First-principles data

According to PBE0-D3(BJ), the gas-phase reaction [Ca(acac)2]2 → 2 Ca(acac)2 (acac: acetylacetonato) (remark: not checked against measurements) has a dissociation enthalpy (T = 298 K) of 163.7 kJ mol⁻¹ and an entropy of reaction, ΔS_rxn (T = 298 K, P = 1 bar) of 186 J/(mol K).